MS-B86bl run on SrAuO2 (space group No. 12) finished: electron effective mass m* = 0.57 m_e
DFT (PBEsol) run on Cs2KInH4 (space group No. 8) (remark: without LO-TO splitting) finished: ω_max(Γ) = 1202 cm^-1
r2SCAN meta-GGA run on V2Pt6B (space group No. 225) finished: heat of formation = -0.40 eV/atom
DFT-LDA run on PtN2 (space group Pa-3), +1.6% biaxial strain in the (001) plane, other dimensions held finished: E_strained − E_unstrained = 12.82 meV/atom, average of the two in-plane principal stresses (tension taken as positive) = 13.56 GPa